Simulation summary

crystal	symmetry	method	remark	formation energy [eV atom⁻¹]	measured
BaPdAu2	#166	r2SCAN	-	-0.6	-
Ba8Si3GeO16	#6	LDA	doubtful: it includes the strain energy of another functional's geometry	-3.2	-
ZnLi3	Pm-3m	HSE06	-	-0.1	-
Cs3KH4	#221	r2SCAN	-	-0.2	-
RbSnTe2F	#11	PET-MAD-S 1.6 (machine-learned potential)	-	-1.3	-
Mg3Cd3Se5Te	#156	PBEsol+SOC	doubtful: it includes the strain energy of another functional's geometry	-0.8	-
HfCo3B	#221	rSCAN	-	-0.3	-
CaCoGeSi2	#107	SCAN	doubtful: it includes the strain energy of another functional's geometry	-0.4	-
NaClF	#139	TPSS	-	-1.7	-
HfNb2RuN4	P3m1	r2SCAN+SOC	-	-0.8	-
AgIrS2	R-3m	PBEsol	-	-0.3	-
Ni7Ag	#225	r2SCAN-L	-	0.2	-
MgLa2Y	#119	PBEsol	-	0.0	-
InAl5As3P3	P3m1	HSE06	-	-0.6	-
BaIrZn3	I4mm	vdW-DF	doubtful: it includes the strain energy of another functional's geometry	-0.3	-
Rb2AuLiSe2	#12	MS2	doubtful: it includes the strain energy of another functional's geometry	-0.9	-
CsBaAs	P4/nmm	PBEsol	-	-0.8	-
Zr2TiVN4	P3m1	LDA	-	-1.8	-
KBaHgBi	F-43m	r2SCAN	-	-0.8	-
ZrNi2Si2	#139	BLYP	-	-0.6	-
CuAuV2O6	#146	r2SCAN+rVV10	doubtful: it relaxed to a cell whose proportions differ from the given one's by over 8%	-1.7	-
cotunnite-type CaF2	-	PBEsol	-	-3.9	CaF2 (α, Fm-3m): formation enthalpy = -1220.2 kJ/mol (298 K)
Mg4HfGe3O12	P-1	r2SCAN	-	-2.5	-
Pb3Si4Ge7	R3m	LDA+SOC	doubtful: it includes the strain energy of another functional's geometry	0.2	-